{"compound": "orthorhombic niobium(III) iodide", "space_group": "Pmmn", "system": "spin-unpolarized", "method": "r2SCAN+D4", "cell volume per atom [A^3/atom]": 36.3}
{"compound": "tetragonal ordered Ba0.5Ca0.5F2", "space_group": "P4/mmm", "method": "r²SCAN", "mass density [g/cm3]": 4.26, "energy above the convex hull of competing phases [meV per atom]": 63, "cohesive energy per atom [eV/atom]": 5.42}
{"compound": "monoclinic Rb2Fe4O7", "space_group": "C2/m", "method": "r2SCAN+U", "cell volume per atom [A^3/atom]": 13.2}
{"compound": "monoclinic Ta2Os", "space_group": "C2/m", "method": "PBE", "cell volume per atom [A^3/atom]": 16.8}
{"compound": "monoclinic K2Ca3Ge8", "space_group": "C2/m", "method": "r²SCAN", "formation energy from the elements [eV/atom]": -0.19}
{"compound": "NaTaSe2", "space_group": "P63/mmc", "method": "r²SCAN", "energy above the convex hull of competing phases [meV per atom]": 15, "cohesive energy per atom [eV/atom]": 4.60}
{"compound": "trigonal (SCl3)(SO3Cl)", "space_group": "P3", "method": "r2SCAN+D4", "mass density [g/cm3]": 1.84, "energy above the convex hull of competing phases [meV per atom]": 118}
{"compound": "cubic Co2BeSi", "space_group": "Fm-3m", "method": "r²SCAN", "cell volume per atom [A^3/atom]": 9.3}
{"compound": "lenaite (silver iron disulfide)", "method": "r²SCAN", "largest site-resolved magnetic moment [μ_B]": 3.39, "spontaneous magnetization [T]": 0.00}
{"compound": "Ni2O3", "space_group": "R-3", "method": "HSE06", "calculated electronic band gap [eV]": 2.37}
{"compound": "rhombohedral terbium borate", "space_group": "R-3c", "method": "r²SCAN", "formation energy from the elements [eV/atom]": -3.35}
{"compound": "rhombohedral MoSi2N4", "space_group": "R3m", "method": "r²SCAN", "formation energy from the elements [eV/atom]": -1.10}
{"compound": "rhombohedral TlLaSe2", "space_group": "R-3m", "method": "the Wannier-Mott model (on r2SCAN's masses and permittivity)", "remark": "by the Wannier-Mott model", "calculated Eb of the optical-gap exciton [eV]": 0.05}
{"compound": "RbLiTe", "space_group": "P4/nmm", "method": "HSE06", "calculated electronic band gap [eV]": 3.16}
{"compound": "NbIBr3", "space_group": "Immm", "method": "HSE06", "calculated lowest direct bandgap [eV]": 1.71}
{"compound": "orthorhombic CdAs2Te2", "space_group": "C2221", "method": "r²SCAN", "calculated electronic band gap [eV]": 0.97}